Formula & Case & Method & Remark & Energy referenced to the polar Pca21 structure [meV per formula unit] \\
\hline
tetragonal (P42/nmc) ZrO2 with Na on 6.25% of the cation sites and compensating vacancies on 4.69% of the O sites & stress-free, one quasi-random Zr30Na2O61 cell & HSE06 on r²SCAN+rVV10 geometries & the same calculation in r2SCAN+rVV10 missed its lab check & -47.2 \\
barium and tungsten co-doped HfO$_2$, monoclinic P21/c polymorph, 6.25% and 6.25% of cation sites respectively & stress-free, one quasi-random Hf28Ba2W2O64 cell & HSE06 on r²SCAN+rVV10 geometries & not checked against measurements & -56.7 \\
magnesium and tungsten co-doped ZrO$_2$, antipolar orthorhombic phase (Pbca), at 3.12% and 3.12% of cation sites, respectively & stress-free, one quasi-random Zr30MgWO64 cell & PBEsol & not checked against measurements & -11.2 \\
Gd-doped monoclinic Hf$_{0.75}$Zr$_{0.25}$O$_2$ (P21/c) with Gd on 12.5% of cation sites and charge-compensating vacancies on 3.12% of O sites & stress-free, one quasi-random Hf21Zr7Gd4O62 cell & r2SCAN & not checked against measurements & -28.4 \\
scandium and vanadium co-doped Hf$_{0.5}$Zr$_{0.5}$O$_2$, antipolar orthorhombic phase (Pbca), at 9.38% and 9.38% of cation sites, respectively & stress-free, one quasi-random Hf13Zr13Sc3V3O64 cell & r2SCAN & not checked against measurements & 22.0 \\
zinc and molybdenum co-doped ZrO$_2$, monoclinic P21/c polymorph, 3.12% and 3.12% of cation sites respectively & stress-free, one quasi-random Zr30ZnMoO64 cell & PBEsol & not checked against measurements & -48.4 \\
monoclinic (P21/c) HfO2 with N on 1.56% of the anion sites and F on 1.56% of the anion sites & stress-free, Hf32O62NF cell & LDA & not checked against measurements & -52.8 \\
silicon and tin co-doped HfO$_2$, antipolar orthorhombic phase (Pbca), at 3.12% and 3.12% of cation sites, respectively & stress-free, one quasi-random Hf30SiSnO64 cell & PBEsol & not checked against measurements & -1.3 \\